Calculated properties

## Ta2NbIr in No. 225, W replacing Nb, 1 in 8
PET-MAD-S 1.6 (machine-learned potential) results
ΔE_sub: 0.11 eV

## Ge3SSeTe in Cm, Sb substituting for Se, 1 in 4
SevenNet-l3i5 (machine-learned potential) results
ΔE_sub: 1.00 eV

## Hg2Zn3S2Se3 in Cm, Al substituting for Hg (next to 3 S and 1 Se), 1 in 6
SCAN results
remark: doubtful: it includes the strain energy of another functional's geometry
ΔE_sub: -1.52 eV

## Sn2S2SeTe in P3m1, I substituting for Te, under +1% of biaxial strain in the (0001) plane (on the ordered crystal's own axes), 1 in 4
PET-OMat-S (machine-learned potential) results
remark: doubtful: it includes the strain energy of another functional's geometry
ΔE_sub: -0.67 eV